{"formula": "amorphous InGaZnO₄", "case": "Zn atom (neighbours O at 1.95, 1.97 and 2.00 Å; H at 1.63 Å; nearest metal Ga at 2.83 Å; 1.63 Å from the defect) at an O vacancy holding two H (charge 0; as two H on metals; the missing O was bonded to 1 In, 1 Ga and 1 Zn; nearest metals Ga at 1.8 Å, Zn at 2.2 Å, In at 2.3 Å, Zn at 2.8 Å and Ga at 3.6 Å)", "xc": "r2SCAN", "remark": "such values missed their lab check; a learned potential made the glass; includes a lasting rearrangement of the glass", "C_Q (e²qQ/h) of ⁶⁷Zn [MHz]": 17.4, "electric field gradient asymmetry parameter": 0.44}